Formula  Case  Method  Remark  Result
(Mg, Mo) co-doped monoclinic HfO$_{2}$ (P21/c) with 3.12% Mg and 3.12% Mo on the cation sites  zero stress, one Hf$_{30}$MgMoO$_{64}$ special quasirandom structure (SQS)  r2SCAN+rVV10  not checked against measurements  energy difference from the polar Pca2_1 phase, E − E(Pca2_1) -42.5 meV per formula unit
ferroelectric orthorhombic HfO$_{2}$  O–O defect pair ($\mathrm{O_{i}}$–$\mathrm{O_{i}}$), net charge 0, oxygen site of coordination number 3, defect symmetry C1  RPBE at r2SCAN's lattice  -  length of the defect's shortest O-O bond 1.471 Å; 2nd-shortest O-O bond length at the defect 1.475 Å